Computed values

When neutral antisite tellurium on the sulfur sublattice in TiSTe (P3m1, no. 156) (periodic cell with 27 atoms) is calculated with DFT (LDA), the density of states within about 0.4 eV of the Fermi level is 0.456 states/eV per atom.
We ran CHGNet 0.3.0 (machine-learned potential) on GaAlS3 (C2/m) and found that its volume is 19.3 Å³ per atom.
When cadmium incorporated on the aluminum sublattice in ordered Sc<sub>0.5</sub>Al<sub>0.5</sub>N (P3m1, no. 156) (doped with 16.7% cadmium) is calculated with DFT-PBE, the lattice constant a is 3.419 Å, the lattice constant c is 5.124 Å, the mean distance from the doped site to its 4 nearest neighbours is 2.297 Å and the change in volume per atom is 3.042 %.
When an isolated sheet of GeSb<sub>2</sub>SeTe<sub>3</sub> (R3m, no. 160) (layer count 2) is calculated with DFT (LDA) (remark: doubtful), the work function is 5.45 eV.
When the (001) facet of tin disulfide (SnS<sub>2</sub>) (Fd-3m, no. 227) (7.8 Å slab) is calculated with HSE06@PBE, the calculated band gap is 1.94 eV. Experiment gives bulk SnS2 (hexagonal, P-3m1) a band gap of 2.3 eV.
We ran DFT-PBEsol on S substituting for P (next to 2 Nb and 4 Ta) in TaNbP2 (Pmm2) (12.5% S) (remark: doubtful: the average over energy may be far from the value at the Fermi level itself, and can even change the other way) and found that its density of states within about 0.4 eV of the Fermi level is 0.210 states/eV per atom.
We ran DFT-PBEsol on a neutral O vacancy (site 1 of 3) in LiCr3O8 (Pnnm) (48-atom cell, from the pure elements) (remark: not the ground state) and found that its formation energy is 4.16 eV.
We ran DFT-PBEsol on LaSi2TaO8 (I-4m2) and found that its lattice constant a is 6.864 Å, its lattice constant c is 5.987 Å, its density is 5.934 g/cm³, its mean distance to the nearest neighbour is 1.744 Å and its mean distance from Si to its 4 nearest neighbours is 1.648 Å.
When Ga4Se3S3 (P1) is calculated with PET-MAD-S 1.6+D3(BJ) (machine-learned potential), the formation energy is -0.79 eV per atom.
When a (11-20)-oriented ordered Sn<sub>0.5</sub>Ge<sub>0.25</sub>Si<sub>0.25</sub> surface (R3m, no. 160) (H-terminated 8.6 Å slab) is calculated with HSEsol, the calculated smallest direct gap is 1.648 eV.
We ran DFT-PBE on a neutral Ge-on-Zr antisite (site 1 of 2) in Zr2GeSiO8 (I-4) (24-atom cell) and found that its mean outward shift of the defect site's first shell of neighbours is -0.036 Å and its largest shift of a host atom is 0.230 Å.
We ran DFT-r2SCAN on Hf2Ta2NbC5 (R-3m) and found that its density of states within about 0.4 eV of the Fermi level is 0.255 states/eV per atom.
We ran PBEsol+D3 on CaCdF4 (C2/m) (remark: doubtful) and found that its hole mass (harmonic mean over directions) is 4.118 m_e.
We ran DFT-HSE06 on a (11-20)-oriented ordered CdS<sub>0.5</sub>Se<sub>0.5</sub> surface (P3m1, no. 156) (10.5 Å slab) and found that its calculated band gap is 2.52 eV.
When ordered In<sub>0.5</sub>Al<sub>0.5</sub>As<sub>0.5</sub>Sb<sub>0.5</sub> (R3m, no. 160) is calculated with DFT-PBE, the volume is 23.9 Å³ per atom.
We ran DFT-PBEsol on a (001)-oriented WRuO<sub>4</sub> surface (P-42<sub>1</sub>m, no. 113) (11.3 Å slab) and found that its electron affinity is 5.14 eV.